First-principles data

When HgSnS3 (P21/m) is calculated with DD-RSH-CAM with spin-orbit coupling, the theoretical smallest vertical gap relative to the band gap E_g, both from DD-RSH-CAM is 0.00 eV. When monoclinic sodium scandium sulfide (NaSc2S3) (#12) is calculated with DFT-r2SCAN, the formation energy per atom is -2.04 eV per atom. We ran DD-RSH-CAM with spin-orbit coupling on rhombohedral F6 In1 P1 (#148) and found that its theoretical energy band gap is 7.60 eV. When monoclinic copper gallium sulfide (Cu2GaS3) (#9) is calculated with DFT-r2SCAN (remark: without scattering by electrons; metallic, and in good metals electrons carry most of the heat; the lattice part leaves out scattering by electrons, so may be too high), the lattice contribution to the thermal conductivity along a at 300 K (Boltzmann transport, r2SCAN functional) is 17.00 W/m-K, the lattice contribution to the thermal conductivity along b at 300 K (Boltzmann transport, r2SCAN meta-GGA) is 15.89 W/m-K, the lattice thermal conductivity along [001] at 300 K obtained by solving the BTE with r2SCAN force constants is 18.26 W/m-K, the mean κ_lat at 300 K with no phonon–isotope scattering (r2SCAN phonon BTE) is 17.07 W/m-K and the highest principal lattice thermal conductivity (LTC) at 300 K from an r2SCAN phonon BTE calculation is 18.38 W/m-K. We ran Boltzmann equation in PBEsol on tetragonal Ge1 O8 Zr3 (#121) (temperature: 300) and found that its average phonon thermal conductivity at 300 K from Boltzmann transport with the PBEsol functional is 4.33 W/m-K, its PBEsol Boltzmann-transport lattice thermal conductivity κ_l along the lowest-κ direction at 300 K is 3.72 W/m-K, its ratio of κ_ph in the most conductive direction to that in the least conductive (300 K, Boltzmann equation, PBEsol) is 1.25, its average phonon linewidth-to-frequency ratio at 300 K from the Boltzmann transport equation with PBEsol is 2.43 % and its relative contribution of phonon coherences to the lattice thermal conductivity at 300 K (BTE, PBEsol) is 11.32 %. When tetragonal Hf-Zr-Al compound HfZr12Al3 (#123) is calculated with DFT-r2SCAN, the net magnetic moment μ is 0.00 μ_B/atom. When orthorhombic Cu2CdGeS4 is calculated with DD-RSH-CAM with spin-orbit coupling, the theoretical smallest vertical gap relative to the band gap E_g, both from DD-RSH-CAM is 0.00 eV. We ran r2SCAN+DMFT at 600 K with no U on the anions on tetragonal titanium vanadium nitride (Ti4VN4) (#87) and found that its DMFT optical conductivity integrated up to 0.5 eV, normalized to the band-structure value is 95 %, its visible light transmittance of a 10 nm metal film (DMFT) is 27 %, its DMFT solar absorptance of a flat surface is 37.7 %, its α(5000 nm) from DMFT is 31.4 per μm, its reflectance at a wavelength of 5000 nm from dynamical mean-field theory is 86 % and its E_g from paramagnetic DMFT optics is 0.0 eV. We ran DFT-HSE06 on monoclinic strontium tin telluride (SrSn3Te4) (#6) and found that its theoretical direct band gap is 0.64 eV. When Sc6MoO12 (R-3) is calculated with DFT-HSE06, the maximum directional lattice thermal conductivity κ_lat at T = 300 K with the HSE06 hybrid functional is 5.45 W/m-K. When cubic lithium scandium oxide (LiSc3O4) (#221) is calculated with DFT-r2SCAN, the ρ(300 K) for 8 nm × 8 nm wire (r2SCAN, SOC-corrected where applicable) is 25.3 μΩ·cm, the Drude scattering time τ at 300 K is 10.4 fs, the phonon-limited resistivity at 77 K from the Ziman formula (r2SCAN, including any spin-orbit correction) is 0.69 μΩ·cm, the r2SCAN plasma frequency is 5.62 eV, the r2SCAN phonon-limited temperature coefficient of resistivity α at 300 K with any correction for spin-orbit coupling is 0.460 % per K and the maximum-to-minimum directional resistivity ratio from r2SCAN with any spin-orbit coupling correction is 1.00. When tetragonal mercury cadmium telluride (HgCd3Te4) (#121) is calculated with a fit to the RPA's screening (on r2SCAN's bands), the inverse screening radius is 1.12 Å⁻¹.